Calculated properties

| Formula | Space group | Case | Method | Remark | Result |
|---|---|---|---|---|---|
| BaFeCoP2 | C2 | - | GGA-PBEsol | - | density of electronic states g(E) within roughly 0.4 eV on either side of the Fermi level 0.564 states/eV per atom; ΔE relative to the I-4m2 configuration 4.246 meV atom⁻¹ |
| hafnium titanium chromium nitride HfTi2Cr2N5 | R3m | R3m ordered phase, 10% dissimilar pairs | GGA-PBEsol | not the ground state | heat of formation -1.3 eV atom⁻¹ |
| AsCl3 | R-3 | at a pressure of 6 GPa | HSE06+D3 | - | relative volume variation -34.75 % |
| silver mercury indium sulfide AgHg2InS4 | Pmn21 | - | r²SCAN | - | hole effective mass (harmonic mean over directions) 0.184 mₑ |